DFT results

According to phonons alone in r2SCAN, at 300 K, ThRu2Ge2 (No. 139) has an electron λ_mfp (300 K, r2SCAN) of 7.2 nm.
According to r2SCAN, BiGaO3 (No. 8) has an atomic volume of 13.0 Å3/atom.
At the r2SCAN+rVV10 level, SnPSeS2 (No. 7) shows an atomic volume of 24.3 Å3/atom.
According to PBEsol, YCI (No. 12) has an E_f of -0.91 eV per atom.
At the r2SCAN level, magnesite (magnesium carbonate) (No. 167) shows a mass density of 3.02 g/cm^3, a formation energy ΔE_cp relative to the most competing phases of -150 meV per atom and a cohesive energy of 5.78 eV per atom. Experimentally, it has a density of 3 g/cm³ (magnesite, 288 to 293 K) and a cohesive energy of 5.648 eV per atom.
According to r2SCAN, Na2SnGeF6 (R3m) has a calculated VBM–CBM gap of 4.82 eV.
At the r2SCAN+rVV10 level, GaGeSe (No. 164) shows a mean conduction-band effective mass parallel to the layers of 0.14 m0.
According to r2SCAN, CsScO2 (No. 160) (remark: without LO-TO splitting) has a highest optical phonon frequency at Γ of 502 cm⁻¹.
At the r2SCAN level, CaPd2Au (No. 123) shows a mass density of 10.59 g/cm^3, a formation energy ΔE_cp relative to the most competing phases of 8 meV per atom, a cohesive energy of 4.06 eV per atom and an electronic density of states at the Fermi level N(E_F) of 0.29 per eV per atom.
At the a learned potential, Reuss's bound at 300 K, on a structure that the potential relaxed and DFT didn't level, Pr2MgAu5Zn2 (R-3m) shows a MLIP-predicted bulk modulus (Reuss average) at room temperature of 92.1 GPa.
At the r2SCAN+rVV10 level, ThCu2Si2 (No. 139) shows a mass density of 8.42 g/cm^3, a formation energy ΔE_cp relative to the most competing phases of -83 meV per atom, a cohesive energy of 5.46 eV per atom and an electronic density of states at the Fermi level N(E_F) of 0.26 per eV per atom.
At the r2SCAN+D4 level, VNCl4 (No. 2) shows a net spin moment of 0.00 μB/atom.
At the r2SCAN+rVV10 level, La2Bi (No. 139) shows an atomic volume of 33.9 Å3/atom.
According to r2SCAN, CsB2C4 (No. 189) has an atomic volume of 15.6 Å3/atom.
At the r2SCAN level, Li2PtGa (No. 216) shows a phonon-limited resistivity at room temperature along the most conductive direction (r2SCAN) of 8.71 micro-ohm cm.
At the r2SCAN level, KZn(SO4)Cl (No. 143) shows an atomic volume of 18.7 Å3/atom.
At the rev-vdW-DF2 level, Bi2GeTe4 (No. 160) shows an E_f of -0.17 eV per atom. In the lab, Bi2GeTe4 (R-3m) shows a formation enthalpy of -114 kJ/mol.
According to HSE06, SbBO4 (No. 141) has a calculated VBM–CBM gap of 3.53 eV.
According to Boltzmann equation in PET-MAD, on a structure that the potential relaxed and DFT didn't, BaZn2N2 (No. 164) (temperature: 300) has a MLIP-BTE fraction of phonon thermal conductivity arising from intermode tunneling at room temperature of 6 %, a 4-phonon scattering normalised by total scattering for heat-transporting modes at room temperature (phonon Boltzmann equation, MLFF) of 10 % and a κ-weighted median phonon MFP (MLIP, BTE, 300 K) of 23.9 nm.
At the r2SCAN level, C15 HfW2 (No. 227) shows a net spin moment of 0.00 μB/atom.
At the r2SCAN level, BaAu (No. 63) shows a calculated VBM–CBM gap of 0.00 eV.
At the PBEsol, Reuss's bound at 300 K level, CaPdAs (No. 187) shows a PBEsol Reuss bulk modulus K_R at room temperature of 58 GPa.
At the HSE06 level, PbPd(CO3)2 (No. 2) shows a calculated smallest direct band-gap energy E_g,dir of 3.78 eV.
At the r2SCAN level, WMnP2 (No. 194) shows an E_f of -0.52 eV per atom.
At the r2SCAN+rVV10 level, CsScI3 (No. 194) shows a width of the transparency window above the lowest plasmon of 2.68 eV, a lowest principal plasma energy of 0.85 eV, a solar absorption efficiency of a flat surface of 83 % and a LSPR quality factor −ε′/ε″ (λ = 633 nm) of 0.00.
According to r2SCAN, CaLa3H2 (No. 160) has a net spin moment of 0.00 μB/atom.
At the r2SCAN level, BaCu2As2 (No. 139) shows a lowest principal plasma energy of 3.37 eV, a solar absorption efficiency of a flat surface of 49 %, a LSPR quality factor −ε′/ε″ (λ = 633 nm) of 0.00, a power reflection coefficient at 633 nm of 34 %, a daylight transmittance at a film thickness of 10 nm of 62 % and a reflectance difference between polarizations at 633 nm of 45 points.
At the r2SCAN level, CaAlB4 (No. 191) shows an E_f of -0.20 eV per atom.
At the r2SCAN+rVV10 level, PrPt4B (No. 191) shows a highest Drude plasma frequency along any direction of 5.68 eV and a ħω_p,max − ħω_p,min of 3.01 eV.
At the r2SCAN level, La2MnPtO6 (R-3) shows an effective hole mass m_h* along the direction of largest mass of 3.26 m0, a splitting between the top two valence bands at the VBM of 0.31 eV, a smallest splitting between the lowest and next conduction bands near the conduction band minimum of 0.20 eV and a minimum splitting between the top two valence bands near the VBM of 0.17 eV.
According to r2SCAN, RbZn4As2P (No. 123) has an atomic volume of 21.7 Å3/atom.
According to r2SCAN+rVV10, Y2HS2 (No. 194) has a net spin moment of 0.00 μB/atom.